Crystal	Symmetry	Method	Computed band gap [eV]
ZnIn₂Br₄	P4₂/mcm	DD-r2SCANH with spin-orbit coupling	3.64